Calculated properties

crystal; case; functional; remark; result
α-cristobalite SiO2(101) at a single-silanol coverage of 4.9 groups/nm²; etch step (*O)3Si(NH2) + HF(g) + H2O(g) → (*O)3SiF + H2O(g) + NH3(g) (HF replacing NH2, with H2O as the proton's relay), 1.63 nm² slab model; r²SCAN+rVV10; -; length of the new Si-F bond in the product 1.57 Å
Si(100)-(2×1), with one F on each dimer atom; "etch step (*Ge)(*Si)(*SiF)SiF + HF(g) → (*Ge)(*Si)SiF2 + *SiHF (HF breaking the Si-Si dimer bond; Ge in place of one of the site's Si neighbours), 1.18 nm² cell"; r²SCAN+rVV10; -; "length of the new Si-F bond in the product 1.59 Å; length of the new Si-H bond in the product 1.48 Å"
OH/NH-terminated β-Si3N4(0001) (6.0 OH/nm², 6.0 NH/nm²); etch step (*N)2(*NH)Si(OH) + HF(g) + HF(g) → (*N)2SiF(OH)···*NH2 + HF(g) (HF adding across the Si-N back bond (to *NH), with a second HF as the proton's relay), 1.50 nm² slab model; r²SCAN+rVV10; the surface is metastable, as it has a lower form; "length of the new Si-F bond in the product 1.71 Å; length of the new N-H bond in the product 1.03 Å"
Si0.5Ge0.5(100)-(2×1) with one H per dimer atom; "etch step (*Ge)2SiF2 + HF(g) + H2O(g) → (*Ge)SiF3 + *GeH + H2O(g) (HF breaking the Si-Ge back bond, with H2O as the proton's relay; once the site has reacted with 1 HF), Si site, starting bonds (Å): F 1.60, F 1.60, Ge 2.37, Ge 2.37, cell 1.22 nm²"; r²SCAN+rVV10; one random arrangement of the alloy; "length of the new Si-F bond in the product 1.59 Å; length of the new Ge-H bond in the product 1.54 Å"